First-principles data

1T-niobium disulfide, external pressure of 2 GPa by rev-vdW-DF2 -> volume 18.5 Å³/atom
Sn2AgNi3Sb (Cm, no. 8), external pressure of 4 GPa by SevenNet-l3i5 (machine-learned potential) -> volume 17.0 Å³/atom
La2WO6 (Pmn21), -1.5% biaxial strain in the (001) plane by r²SCAN -> energy relative to the unstrained cell 4.565 meV/atom, mean in-plane stress, positive in tension -3.234 GPa
Ti3Cu2AgS8 (R-3m) by PET-OMat-S (machine-learned potential) -> volume 18.5 Å³/atom